Simulation summary

InP, P-site Ga, net magnetization 1 μB (q = -1), 0 μB (q = -2) by r²SCAN (remark: from an extrapolated curve; such barriers missed their lab check, and real ones can be far lower) => classical capture barrier from the configuration-coordinate curves (hole capture at charge -2) 0.65 eV
4H-SiC (space group #186), Rh interstitial, net magnetization 1 μB (q = 0), 0 μB (q = -1) by HSE06 (remark: the carrier changes its orbital on the way; from an extrapolated curve; such barriers missed their lab check, and real ones can be far lower) => classical capture barrier from the configuration-coordinate curves (hole capture at charge -1) 0.74 eV
alpha-quartz SiO₂, Li interstitial, net magnetization 0 μB (q = +1), 1 μB (q = 0) by DD-r2SCAN (remark: one charge is never the lowest (negative U); from an extrapolated curve; such barriers missed their lab check, and real ones can be far lower) => classical capture barrier from the configuration-coordinate curves (electron capture at charge +1) 0.29 eV, Marcus capture barrier (electron capture at charge +1) 0.28 eV
HfZrO₄ (space group #7), Hf-site Pt, M_tot = 1 μ_B at q = -1, M_tot = 0 μ_B at q = -2, metastable state at q = -1 by DD-r2SCAN (remark: such barriers missed their lab check, and real ones can be far lower) => classical capture barrier from the configuration-coordinate curves (electron capture at charge -1) 1.16 eV, Marcus capture barrier (electron capture at charge -1) 1.47 eV
Si, H interstitial neighboring a substitutional Au atom, net magnetization 1 μB (q = +1), 2 μB (q = 0) by HISS (remark: the spin is unsure; from an extrapolated curve; such barriers missed their lab check, and real ones can be far lower) => classical capture barrier from the configuration-coordinate curves (hole capture at charge 0) 0.09 eV
monoclinic HfO2 (space group P21/c), C on O's site next to interstitial H, on the O site with 4 Hf neighbours at a mean 2.20 Å, net spin 1 μB at charge 0 and 0 μB at charge -1, in a metastable form at charge 0 by HISS (remark: one charge is never the lowest (negative U); the host also self-traps holes; such barriers missed their lab check, and real ones can be far lower) => classical capture barrier from the configuration-coordinate curves (hole capture at charge -1) 1.21 eV, Marcus capture barrier (hole capture at charge -1) 0.98 eV
β-Ga2O3 (space group C2/m), Tc on Ga's site, on the Ga site with 6 O neighbours at a mean 2.00 Å, net spin 1 μB at charge +3 and 2 μB at charge +2, in a metastable form at charge +3 by HISS (remark: the host also self-traps holes; such barriers missed their lab check, and real ones can be far lower) => classical capture barrier from the configuration-coordinate curves (hole capture at charge +2) 0.11 eV, Marcus capture barrier (hole capture at charge +2) 0.11 eV
baddeleyite (ZrO₂), Zr monovacancy, M_tot = 0 μ_B at q = -2, M_tot = 1 μ_B at q = -3, metastable state at q = -3 by HISS (remark: one charge is never the lowest (negative U); a lower electronic state was found; the carrier changes its orbital on the way; one vibration describes it poorly; the host also self-traps holes; such barriers missed their lab check, and real ones can be far lower) => classical capture barrier from the configuration-coordinate curves (hole capture at charge -3) 0.59 eV
wurtzite GaN (space group P63mc), Si on N's site, net spin 2 μB at charge +1 and 1 μB at charge 0 by HSE06 (remark: one charge is never the lowest (negative U); the same atoms are lower as another defect; from an extrapolated curve; such barriers missed their lab check, and real ones can be far lower) => classical capture barrier from the configuration-coordinate curves (electron capture at charge +1) 0.91 eV, classical capture barrier from the configuration-coordinate curves (hole capture at charge 0) 0.28 eV
InGaZnO₄ (space group #10), Zn monovacancy, no cation disorder, net spin moment per supercell 1 μB in charge state +1 and 0 μB in charge state 0 by HISS (remark: one charge is never the lowest (negative U); such barriers missed their lab check, and real ones can be far lower) => classical capture barrier from the configuration-coordinate curves (electron capture at charge +1) 0.04 eV, Marcus capture barrier (electron capture at charge +1) 0.05 eV, Marcus capture barrier (hole capture at charge 0) 0.00 eV
β-Si₃N₄ (space group #176), O interstitial neighboring the H interstitial, net magnetization 0 μB (q = +1), 1 μB (q = 0) by r²SCAN (remark: one charge is never the lowest (negative U); the carrier changes its orbital on the way; from an extrapolated curve; such barriers missed their lab check, and real ones can be far lower) => classical capture barrier from the configuration-coordinate curves (electron capture at charge +1) 0.10 eV, Marcus capture barrier (electron capture at charge +1) 0.01 eV, classical capture barrier from the configuration-coordinate curves (hole capture at charge 0) 0.97 eV, Marcus capture barrier (hole capture at charge 0) 0.90 eV
Si2N2O (space group Cmc21), vacancy of Si, net spin 1 μB at charge -1 and 0 μB at charge -2, in a metastable form at charge -1 by HSE06 (remark: one charge is never the lowest (negative U); the carrier changes its orbital on the way; such barriers missed their lab check, and real ones can be far lower) => classical capture barrier from the configuration-coordinate curves (electron capture at charge -1) 2.34 eV, Marcus capture barrier (hole capture at charge -2) 0.33 eV
Ge, substitutional Au atom, net magnetization 0 μB (q = -1), 1 μB (q = -2) by HSE06 (remark: the spin is unsure; such barriers missed their lab check, and real ones can be far lower) => classical capture barrier from the configuration-coordinate curves (electron capture at charge -1) 0.01 eV, Marcus capture barrier (electron capture at charge -1) 0.01 eV, Marcus capture barrier (hole capture at charge -2) 0.89 eV
bixbyite In₂O₃, In-site Bi, In site surrounded by 6 O atoms averaging 2.19 Å away, m_tot(q = +2) = 0 μB, m_tot(q = +1) = 1 μB, q = +2 not in its ground-state configuration by HISS (remark: the host also self-traps holes; such barriers missed their lab check, and real ones can be far lower) => classical capture barrier from the configuration-coordinate curves (hole capture at charge +1) 0.30 eV
α-Al₂O₃, Al-site Ir, net magnetization 0 μB (q = 0), 1 μB (q = -1) by HISS (remark: from an extrapolated curve; such barriers missed their lab check, and real ones can be far lower) => classical capture barrier from the configuration-coordinate curves (electron capture at charge 0) 0.04 eV
AlN, C interstitial, M_tot = 1 μ_B at q = -1, M_tot = 0 μ_B at q = -2, metastable state at q = -1 by r²SCAN (remark: such barriers missed their lab check, and real ones can be far lower) => classical capture barrier from the configuration-coordinate curves (electron capture at charge -1) 0.01 eV, Marcus capture barrier (electron capture at charge -1) 0.01 eV, Marcus capture barrier (hole capture at charge -2) 2.19 eV